Computed values

formula; case; theory; remark; result
free-standing La2O3 (11-20) thin film of 9 cation layers (hexagonal, P-3m1); indexed on a 3.9 × 3.9 × 6.1 Å cell, bare; r2SCAN+rVV10; not checked against measurements; "effective coordination number in cation layer 1 (counted from the surface, mean of both faces) 4.1; effective coordination number in cation layer 2 (counted from the surface, mean of both faces) 6.4; effective coordination number in cation layer 3 (counted from the surface, mean of both faces) 6.1; effective coordination number in cation layer 4 (counted from the surface, mean of both faces) 5.9; effective coordination number in cation layer 5 (counted from the surface, mean of both faces) 6.0"
a free-standing (001) film of 6 cation layers cut from tetragonal (P42/nmc) Hf0.5Zr0.5O2; indexed on a 3.6 × 3.6 × 5.2 Å cell, Hf and Zr in alternate planes, with 2 × (O replaced by 2 F) on each face per 26 Å² cell; r2SCAN+rVV10; "not checked against measurements; it may have no barrier to the lower form; only metastable"; effective coordination number in cation layer 1 (counted from the surface, mean of both faces) 6.6
freestanding anatase (I41/amd) TiO2 (100) slab with 8 cation layers; 2×1 cell, with 3 × (O added as a peroxide) on each face per 72 Å² cell; r2SCAN+rVV10; not checked against measurements; "effective coordination number in cation layer 1 (counted from the surface, mean of both faces) 5.4; effective coordination number in cation layer 2 (counted from the surface, mean of both faces) 6.0; effective coordination number in cation layer 3 (counted from the surface, mean of both faces) 5.9; effective coordination number in cation layer 4 (counted from the surface, mean of both faces) 5.9"